| crystal | case | theory | remark | result |
|---|---|---|---|---|
| (101) surface of α-cristobalite SiO2 with a single-silanol density of 4.9 nm⁻² | O atom (in C6H17HfN2O2; bonded to O and Hf) of the adsorbed product of the step O-Hf(NEtMe)3* + H2O2 → O-Hf(NEtMe)2(OOH)* + HNEtMe (earlier: Hf(NEtMe)4 binds at O-H and loses NEtMe as HNEtMe), θ = 0.61 nm⁻² | HSE06 ΔSCF on r2SCAN+rVV10 geometries | its lab check passed, but had no case like this; the product may have lower forms; less sure, as electrons probably drifted into a level that the hole pulls down | E_B(O 1s) (adsorbate-free surface E_vac = 0, calibrated to one experimental line) 537.83 eV; O 1s binding energy shift relative to the substrate peak -0.12 eV |
| bare m-HfO2(-111) surface | surface O atom (bonded to 3 Hf, and to Mo of the adsorbate; 0.3 Å below the adsorbate-free surface's top heavy atom) beside intact adsorbed MoF6, θ = 0.76 nm⁻² | r2SCAN ΔSCF on r2SCAN+rVV10 geometries | its lab check passed, but had no case like this; at best metastable, as a reacted form is lower; less sure, as electrons probably drifted into a level that the hole pulls down | E_B(O 1s) (adsorbate-free surface E_vac = 0, calibrated to one experimental line) 537.25 eV; O 1s binding energy shift relative to the substrate peak 1.77 eV; screening component of the substrate-referenced oxygen 1s binding-energy shift -0.07 eV |
| hydroxylated α-Al2O3(0001) surface with 15.3 bridging OH groups per nm² | surface O atom (bonded to 2 Al, and to Hf of the adsorbate; accepting an H bond from O; level with the adsorbate-free surface's top heavy atom) beside the adsorbed product of the step O-Hf(NEtMe)3* + H2O → O-Hf(NEtMe)2(OH)* + HNEtMe (earlier: Hf(NEtMe)4 binds at O-H and loses NEtMe as HNEtMe), θ = 0.73 nm⁻² | PBEsol ΔSCF on r2SCAN+rVV10 geometries | its lab check passed, but had no case like this; the product may have lower forms | E_B(O 1s) (adsorbate-free surface E_vac = 0, calibrated to one experimental line) 533.66 eV; O 1s binding energy shift relative to the substrate peak -0.68 eV |